According to r2SCAN, with faces that a learned potential relaxed and DFT didn't, NaSrCaGeN$_{3}$ (C2/m, no. 12) has a formation energy of a 5 nm nanoparticle from MLIP-relaxed slabs (no DFT relaxation) of -0.586 eV atom⁻¹.